Calculated properties

## pair of neutral Tc and Pd atoms in vacuum, unrestricted formalism, lowest electronic state obtained
scalar-relativistic r2SCAN results
net number of unpaired electrons at 0.8 Å: 3
net number of unpaired electrons at 0.9 Å: 3
net number of unpaired electrons at 1 Å: 3
net number of unpaired electrons at 1.1 Å: 1
net number of unpaired electrons at 1.2 Å: 1
net number of unpaired electrons at 1.3 Å: 1

## amorphous InGaZnO_x (In/Ga/Zn molar ratio 2/2/1), O atom (bonded to 2 In, 1 Ga and 1 Zn; 3.14 Å from the defect) at interstitial H (charge +1; as a hydroxyl; nearest metals Zn at 2.3 Å, Zn at 2.5 Å, In at 2.7 Å, Ga at 2.9 Å and Ga at 3.0 Å)
HSE06 on r2SCAN geometries results
remark: such values missed their lab check; a learned potential made the glass; includes a lasting rearrangement of the glass
oxygen-17 quadrupolar coupling C_Q: 2.54 MHz

## reaction Zr(N(CH3)2)2* → Zr(N(CH3)2)* + N(CH3)2* on Si-terminated ZrSi2(021) (axes c < a < b)
RPBE//rev-vdW-DF2 results
remark: this method puts whole depositions too far uphill
reaction energy at infinite separation of the adsorbed species: -0.58 eV

## otherwise H-covered Si(110), reaction Si3H8(g) → SiH(SiH3)2* + H* (dissociative adsorption) at two top atoms that surface each other across a trough (bare Si and bare Si), 1.25 nm² cell
r2SCAN+rVV10 results
remark: not checked against measurements
adsorption energy before reaction, E(adsorbed) − E(separated): -0.33 eV
product energy referenced to the separated reactants: -2.58 eV